Computed values

crystal & case & functional & remark & result \\
\hline
a-HfO$_2$ with a surface OH coverage of 6.7 per nm² & reaction HfCl4 → HfCl3* + Cl* at a full inhibitor layer of butylamine (bound by BuNH2 + OH* → C4H10N* + H2O; 4.2 per nm²), cell footprint 1.19 nm² & ωB97M-V//r2SCAN+rVV10 & not checked against measurements; one patch of a glass that a learned potential made; other bonds change too & reaction energy from the separated reactants to the adsorbed products -2.37 eV \\
scission of surface-bound SiH$_3$N(CH$_3$)$_2$ into surface-bound N(CH$_3$)$_2$ and SiH$_3$ on Mo(321) & - & rev-vdW-DF2 & not checked against measurements & reaction energy for separately adsorbed reactants and products -1.05 eV \\
uncovered Ta(110) surface & etch step HBr(g) → Br (on 3 Ta) + H (on 3 Ta) (HBr breaking its H-Br bond), simulation cell with a 1.23 nm² cross-section parallel to the surface & rev-vdW-DF2//r2SCAN+rVV10 & not checked against measurements & ΔE$_{rxn}$ (separated reactants → product) -3.52 eV \\
the reaction NHN* → NH* + N* on Ir(111) & - & r2SCAN+rVV10//rev-vdW-DF2 & not checked against measurements & reaction energy for separately adsorbed reactants and products -1.40 eV \\
surface reaction CH$_3$N(CH$_2$)CH$_2$O_ads → CH$_3$N(CH$_2$)CH$_2$_ads + O_ads on single-crystal Cu(111) & - & r2SCAN+rVV10//rev-vdW-DF2 & not checked against measurements & reaction energy for separately adsorbed reactants and products 0.52 eV \\
bare W(110) & reaction [S]* + Mo(PhEt)2 → [S]Mo(PhEt)* + PhEt (Mo(PhEt)2 = bis(ethylbenzene)molybdenum) at a full inhibitor layer of butanethiol (bound by BuSH → C4H9* + S* + ½ H2; 2.7 per nm²), 1.48 nm² cell & rev-vdW-DF2//r2SCAN+rVV10 & not checked against measurements; a structure isn't fully relaxed & ΔE$_{rxn}$ (separated reactants → separated products) 1.39 eV \\
elementary step AlH$_3$* + ScBr$_3$* → AlH$_3$Br* + ScBr$_2$* on Al/Sc-terminated Al$_3$Sc(111) & - & optB88-vdW//rev-vdW-DF2 & this method puts whole depositions too far uphill & reaction energy for separately adsorbed reactants and products 1.13 eV \\
reaction Ru(cyclo[CCHCHCHCHCH])(chd)* → Ru(chd)* + cyclo[CCHCHCHCHCH]* on Ru/Si-terminated CsCl-type RuSi(110) & chd: 1,3-cyclohexadiene & rev-vdW-DF2 & this method puts whole depositions too far uphill & reaction energy for separately adsorbed reactants and products 0.22 eV \\
OSG (SiCOH) with one methyl group per three Si atoms (modeled as Si$_{30}$C$_{10}$O$_{55}$H$_{30}$) & reaction Si-O + HCl → Si-Cl + H-O of one molecule with one Si-O bond, minimum encountered when sampling such bonds & PBE0-D3(BJ) on r2SCAN+rVV10 geometries & the same calculation in r2SCAN+rVV10 missed its lab check on reaction energies; the glass is a bond-switching model & reaction energy relative to the gas-phase molecule and the pristine glass (negative = exothermic) -0.44 eV \\
reaction H2* → 2 H* on Ru(0001) precovered with 1.3 dmbd per nm² & 1.59 nm² cell, dmbd: 2,3-dimethylbutadiene & rev-vdW-DF2 & not checked against measurements & reaction energy for separately adsorbed reactants and products -0.73 eV \\
Al$_2$SiO$_5$ in non-crystalline form & reaction Al-O + H2O → Al-OH + H-O of one molecule with one Al-O bond, scission of a representative 1.81 Å bond, with 4 O around the attacked aluminum and 3 Al around the leaving oxygen, whose other bonds lie 110° and 115° from it & r2SCAN on r2SCAN+rVV10 geometries & the same calculation in r2SCAN+rVV10 missed its lab check on reaction energies; a learned potential made the glass; other bonds change too; the search is unsure in glasses with a metal; the attacked bond doesn't fully break & reaction energy relative to the gas-phase molecule and the pristine glass (negative = exothermic) 0.22 eV \\
reaction Si(CH3)(OC(CH3)(CHC(CH3)(O)))* → acac* + SiCH3* on Ni(111) & acac: acetylacetonate & optB88-vdW//rev-vdW-DF2 & not checked against measurements & reaction energy for separately adsorbed reactants and products 0.39 eV \\